Simulation summary

crystal & space group & system & functional & remark & result \\
\hline
Sb2S3 & P-1 & Br substituting for S (site 1 of 6), 1 in 24 & LDA & doubtful: it includes the strain energy of another functional's geometry & substitutional energy 0.1 eV \\
TaRu & - & slab model of the (010) surface, approximately 10 Å thick, with Ni on the outermost Ru sites & r2SCAN & - & electron work function 5.0 eV \\